Computed values

Q: What does r²SCAN+rVV10 give for an S atom (in CH3O3S; bonded to 3 O and C) of reacted MeSO3H (split into CH3O3S (on Hf) and H (on O)) on hydroxylated monoclinic HfO2(-111) surface (2.3 terminal OH/nm², 2.3 bridging OH/nm²) (coverage 0.76 per nm²) (remark: other products may be lower)?
A: The d_min(S–O) is 1.44 angstrom, the max. S-O bond distance is 1.50 angstrom, the interatomic distance between bonded S and C atoms is 1.76 angstrom and the height z (z = 0 at the top heavy atom of the adsorbate-free surface) is 1.2 angstrom.

Task: estimate the r²SCAN+rVV10 result for an S atom (bonded to 2 O, and to Ni of the surface) of intact adsorbed SO2 on bare NiAl(110) (coverage 1.08 per nm²).
Answer: d_min(S–O) 1.58 angstrom, max. S-O bond distance 1.65 angstrom, interatomic distance of the S-Ni bond (adsorbate to substrate) 2.15 angstrom and height z (z = 0 at the top heavy atom of the adsorbate-free surface) 1.8 angstrom